{"formula": "hydroxylated monoclinic HfO2(001), with 7.6 bridging OH per nm², then modified (OH replaced by Cl: 0.9 per nm²)", "case": "recoil ejection of HfCl from the surface, kick along the outward normal to the group HfCl as a whole with ligands that it shared with its neighbours, which has 5 Hf-O and 1 Cl-Hf bonds to the surface and whose Hf lies 1.80 Å below the highest atom, 1.06 nm² cell at 0 K, one trajectory after a recoil of 18.21 eV, the departing fragment being the kicked atoms with any ligands that hung on them, less any that have broken away", "xc": "r2SCAN molecular dynamics", "remark": "may be off, as the trajectory didn't conserve energy well", "magnetization inside the outgoing fragment's atomic spheres at 140.8 fs [μB]": 0.00, "magnetization inside the outgoing fragment's atomic spheres at 172.3 fs [μB]": 0.00, "magnetization inside the outgoing fragment's atomic spheres at 205.3 fs [μB]": 0.00, "magnetization inside the outgoing fragment's atomic spheres at 242.83 fs [μB]": 0.00, "magnetization inside the outgoing fragment's atomic spheres at 283.3 fs [μB]": 0.00, "magnetization inside the outgoing fragment's atomic spheres at 322.3 fs [μB]": 0.00}